Calculated properties

Calculations on the aqueous conversion of [Hf(C4H4O5)(H2O)5]²⁺ (dodecahedral, singlet, ligand bound by 1 alcohol O and 2 carboxyl O, protonated at carboxyl O) to [Hf(C4H4O5)(H2O)6]²⁺ (dodecahedral, singlet, ligand bound by 1 alcohol O and 1 carboxyl O, protonated at carboxyl O) (balanced by liquid water; ligand, in any protonation state: L-malate) with ωB97M-V/SMD//B3LYP-D4 with no outer waters (remark: not checked against measurements) yield a standard Gibbs energy change at 25 °C of 5.8 kJ/mol.
Calculations on the aqueous conversion of [Cu(H2O2)(O2)(H2O)4]⁺ (octahedral, triplet, ligand bound by 1 O and 1 OH, protonated at O and coordinated O) to [Cu(H2O2)(O2)(H2O)3]⁺ (octahedral, singlet, ligand bound by 2 O and 1 OH, protonated at O and coordinated O) (balanced by liquid water; ligand, in any protonation state: peroxide) with r2SCAN-D4/SMD//B3LYP-D4 with no outer waters (remark: not checked against measurements; a ligand is largely a radical, so the oxidation state is only formal) yield a standard Gibbs energy change at 25 °C of 62.6 kJ/mol.
Calculations on the aqueous conversion of [Sn(C2H4NO2)(OH)(H2O)] (distorted seesaw, singlet, ligand bound by 1 amine N and 1 carboxyl O) to [Sn(C2H4NO2)(OH)] (trigonal pyramidal, singlet, ligand bound by 1 amine N and 1 carboxyl O) (balanced by liquid water; ligand, in any protonation state: glycinate) with PBE0-D3(BJ)/SMD//B3LYP-D4 with no outer waters (remark: not checked against measurements) yield a standard Gibbs energy change at 25 °C of -8.2 kJ/mol.
Calculations on the aqueous conversion of [Ce(C6H8N3O2)(H2O)7]²⁺ (tricapped trigonal prismatic, doublet, ligand bound by 1 amine N and 1 carboxyl O, protonated at ring N) to [Ce(C6H8N3O2)(H2O)6]²⁺ (tricapped trigonal prismatic, doublet, ligand bound by 1 amine N, 1 carboxyl O and 1 ring N, protonated at ring N) (balanced by liquid water; ligand, in any protonation state: L-histidinate) with r2SCAN-D4/SMD//B3LYP-D4 with no outer waters (remark: not checked against measurements; Ce's f orbital was held fixed, which can move it by several kJ/mol) yield a standard Gibbs energy change at 25 °C of -0.6 kJ/mol.
With PBE0-D3(BJ)/SMD//B3LYP-D4 with no outer waters, we obtain for the aqueous conversion of [Ba(OH)(H2O)7]⁺ (dodecahedral, singlet) to [Ba(OH)(H2O)6]⁺ (pentagonal bipyramidal, singlet) (balanced by liquid water) (remark: not checked against measurements) a standard Gibbs energy change at 25 °C of 10.6 kJ/mol.
Calculations on the aqueous conversion of [Cu(C10H13N2O8)(H2O)]²⁻ (tetrahedral, singlet, ligand bound by 1 amine N and 2 carboxyl O, protonated at amine N) to [Cu(C10H13N2O8)]²⁻ (seesaw, singlet, ligand bound by 1 amine N and 3 carboxyl O, protonated at amine N) (balanced by liquid water; ligand, in any protonation state: ethylenediaminetetraacetate) with ωB97M-V/SMD//B3LYP-D4 with 12 explicit outer waters and a learned potential's vibrations (remark: not checked against measurements; unsure by about 10 kJ/mol) yield a standard Gibbs energy change at 25 °C of 15.0 kJ/mol.
With ωB97M-V/SMD//B3LYP-D4 with 12 explicit outer waters and a learned potential's vibrations, we obtain for the aqueous conversion of [La(C2HO4)(H2O)7]²⁺ (capped square antiprismatic, singlet, ligand bound by 2 carboxyl O, protonated at carboxyl O) to [La(C2HO4)(H2O)8]²⁺ (capped square antiprismatic, singlet, ligand bound by 1 carboxyl O, protonated at carboxyl O) (balanced by liquid water; ligand, in any protonation state: oxalate) (remark: not checked against measurements; unsure by about 10 kJ/mol) a standard Gibbs energy change at 25 °C of 16.0 kJ/mol.
With PBE0-D3(BJ)/SMD//B3LYP-D4 with no outer waters, we obtain for the aqueous conversion of [RuO2(C4H4O6)(H2O)] (trigonal bipyramidal, triplet, ligand bound by 1 alcohol O and 1 carboxyl O, protonated at alcohol O and carboxyl O) to [RuO2(C4H4O6)(H2O)2] (octahedral, triplet, ligand bound by 1 alcohol O and 1 carboxyl O, protonated at alcohol O and carboxyl O) (balanced by liquid water; ligand, in any protonation state: L-tartrate) (remark: not checked against measurements) a standard Gibbs energy change at 25 °C of 21.9 kJ/mol.
With r2SCAN-D4/SMD//B3LYP-D4 with no outer waters, we obtain for the aqueous conversion of [Fe(C6H5O7)(OH)(H2O)2]²⁻ (octahedral, quintet, ligand bound by 1 alcohol OH and 2 carboxyl O, protonated at coordinated alcohol O) to [Fe(C6H5O7)(OH)(H2O)]²⁻ (trigonal bipyramidal, quintet, ligand bound by 1 alcohol OH and 2 carboxyl O, protonated at coordinated alcohol O) (balanced by liquid water; ligand, in any protonation state: citrate) (remark: not checked against measurements) a standard Gibbs energy change at 25 °C of 2.7 kJ/mol.
With PBE0-D3(BJ)/SMD//B3LYP-D4 with no outer waters, we obtain for the aqueous conversion of [Hf(C6H8N3O2)(OH)3(H2O)] (capped octahedral, singlet, ligand bound by 1 amine N, 1 carboxyl O and 1 ring N, protonated at ring N) to [Hf(C6H8N3O2)(OH)3] (octahedral, singlet, ligand bound by 1 amine N, 1 carboxyl O and 1 ring N, protonated at ring N) (balanced by liquid water; ligand, in any protonation state: L-histidinate) (remark: not checked against measurements) a standard Gibbs energy change at 25 °C of -24.8 kJ/mol.
With ωB97M-V/SMD//B3LYP-D4 with no outer waters, we obtain for the aqueous conversion of [Cu(NH3)3(H2O)3]³⁺ (octahedral, singlet) to [Cu(NH3)3(H2O)2]³⁺ (square pyramidal, singlet) (balanced by liquid water) (remark: not checked against measurements) a standard Gibbs energy change at 25 °C of 6.9 kJ/mol.
Calculations on the aqueous conversion of [Ge(C6H4O2)2(OH)(H2O)]⁻ (octahedral, singlet, ligand bound by 4 phenolic O) to [Ge(C6H4O2)(C6H5O2)(OH)2]⁻ (trigonal bipyramidal, singlet, ligand bound by 3 phenolic O, protonated at phenolic O) (balanced by liquid water; ligand, in any protonation state: catecholate) with ωB97M-V/SMD//B3LYP-D4 with no outer waters (remark: not checked against measurements) yield a standard Gibbs energy change at 25 °C of 10.5 kJ/mol.
With PBE0-D3(BJ)/SMD//B3LYP-D4 with no outer waters, we obtain for the aqueous conversion of [Hf(H3SiO4)2(H2O)6]²⁺ (dodecahedral, singlet, ligand bound by 2 O, protonated at O ×6) to [Hf(H3SiO4)2(H2O)5]²⁺ (pentagonal bipyramidal, singlet, ligand bound by 2 O, protonated at O ×6) (balanced by liquid water; ligand, in any protonation state: silicate) (remark: not checked against measurements) a standard Gibbs energy change at 25 °C of -22.4 kJ/mol.
Calculations on the aqueous conversion of [TiO(C2H3NO2)(OH)2]²⁻ (square pyramidal, singlet, ligand bound by 1 O on N and 1 carbonyl O) to [Ti(C2H3NO2)(OH)4]²⁻ (octahedral, singlet, ligand bound by 1 O on N and 1 carbonyl O) (balanced by liquid water; ligand, in any protonation state: acetohydroxamate) with ωB97M-V/SMD//B3LYP-D4 with 12 explicit outer waters and a learned potential's vibrations (remark: not checked against measurements; unsure by about 10 kJ/mol) yield a standard Gibbs energy change at 25 °C of 1.0 kJ/mol.
With LC-ωPBE-D3(BJ)/SMD//B3LYP-D4 with no outer waters, we obtain for the aqueous conversion of [WO2(H2SiO4)(H3SiO4)(OH)(H2O)]²⁻ (distorted octahedral, singlet, ligand bound by 2 O, protonated at O ×5) to [WO3(H3SiO4)2]²⁻ (trigonal bipyramidal, singlet, ligand bound by 2 O, protonated at O ×6) (balanced by liquid water; ligand, in any protonation state: silicate) (remark: not checked against measurements) a standard Gibbs energy change at 25 °C of -6.7 kJ/mol.
Calculations on the aqueous conversion of [Pt(CH2N5)2(H2O)2] (square planar, singlet, ligand bound by 2 ring N) to [Pt(CH2N5)(CH3N5)(OH)(H2O)] (square planar, singlet, ligand bound by 2 ring N, protonated at ring N) (balanced by liquid water; ligand, in any protonation state: 5-aminotetrazolate) with r2SCAN-D4/SMD//B3LYP-D4 with no outer waters (remark: not checked against measurements) yield a standard Gibbs energy change at 25 °C of -5.5 kJ/mol.
With ωB97M-V/SMD//B3LYP-D4 with 12 explicit outer waters and a learned potential's vibrations, we obtain for the aqueous conversion of [Bi(CH3N5)2(OH)2(H2O)2]⁺ (octahedral, singlet, ligand bound by 2 ring N, protonated at ring N ×2) to [Bi(CH3N5)2(OH)2(H2O)]⁺ (square pyramidal, singlet, ligand bound by 2 ring N, protonated at ring N ×2) (balanced by liquid water; ligand, in any protonation state: 5-aminotetrazolate) (remark: not checked against measurements; unsure by about 10 kJ/mol) a standard Gibbs energy change at 25 °C of 11.0 kJ/mol.
With ωB97M-V/SMD//B3LYP-D4 with no outer waters, we obtain for the aqueous conversion of [MoO(C3H2O4)(H2O)3] (distorted octahedral, singlet, ligand bound by 2 carboxyl O) to [Mo(C3H2O4)(OH)2(H2O)2] (octahedral, triplet, ligand bound by 2 carboxyl O) (balanced by liquid water; ligand, in any protonation state: malonate) (remark: not checked against measurements) a standard Gibbs energy change at 25 °C of 9.5 kJ/mol.
With r2SCAN-D4/SMD//B3LYP-D4 with no outer waters, we obtain for the aqueous conversion of [CaBr(H2O)6]⁺ (capped octahedral, singlet) to [CaBr(H2O)5]⁺ (octahedral, singlet) (balanced by liquid water) (remark: not checked against measurements) a standard Gibbs energy change at 25 °C of 1.3 kJ/mol.
With LC-ωPBE-D3(BJ)/SMD//B3LYP-D4 with no outer waters, we obtain for the aqueous conversion of [WO(C7H4O3)(OH)2(H2O)] (distorted octahedral, singlet, ligand bound by 1 carboxyl O and 1 phenolic O) to [WO2(C7H5O3)(OH)] (square pyramidal, singlet, ligand bound by 1 carboxyl O and 1 phenolic O, protonated at carboxyl O) (balanced by liquid water; ligand, in any protonation state: salicylate) (remark: not checked against measurements) a standard Gibbs energy change at 25 °C of 8.6 kJ/mol.
With PBE0-D3(BJ)/SMD//B3LYP-D4 with no outer waters, we obtain for the aqueous conversion of [Mg(C2O4)(OH)(H2O)3]⁻ (octahedral, singlet, ligand bound by 2 carboxyl O) to [Mg(C2O4)(OH)(H2O)]⁻ (tetrahedral, singlet, ligand bound by 2 carboxyl O) (balanced by liquid water; ligand, in any protonation state: oxalate) (remark: not checked against measurements) a standard Gibbs energy change at 25 °C of 7.1 kJ/mol.
With PBE0-D3(BJ)/SMD//B3LYP-D4 with no outer waters, we obtain for the aqueous conversion of [Sn(C2H6O7P2)(OH)(H2O)]⁻ (distorted seesaw, singlet, ligand bound by 2 phosphoryl O, protonated at alcohol O and phosphoryl O ×2) to [Sn(C2H6O7P2)(OH)]⁻ (trigonal pyramidal, singlet, ligand bound by 2 phosphoryl O, protonated at alcohol O and phosphoryl O ×2) (balanced by liquid water; ligand, in any protonation state: 1-hydroxyethane-1,1-diphosphonate) (remark: not checked against measurements) a standard Gibbs energy change at 25 °C of -6.2 kJ/mol.
With ωB97M-V/SMD//B3LYP-D4 with no outer waters, we obtain for the aqueous conversion of [Hf(C2O4)2(OH)(H2O)2]⁻ (pentagonal bipyramidal, singlet, ligand bound by 4 carboxyl O) to [Hf(C2O4)2(OH)(H2O)]⁻ (octahedral, singlet, ligand bound by 4 carboxyl O) (balanced by liquid water; ligand, in any protonation state: oxalate) (remark: not checked against measurements) a standard Gibbs energy change at 25 °C of 21.9 kJ/mol.
Calculations on the aqueous conversion of [Zn(C7H4O3)(H2O)4] (octahedral, singlet, ligand bound by 1 carboxyl O and 1 phenolic O) to [Zn(C7H4O3)(H2O)3] (trigonal bipyramidal, singlet, ligand bound by 1 carboxyl O and 1 phenolic O) (balanced by liquid water; ligand, in any protonation state: salicylate) with LC-ωPBE-D3(BJ)/SMD//B3LYP-D4 with no outer waters (remark: not checked against measurements) yield a standard Gibbs energy change at 25 °C of -7.4 kJ/mol.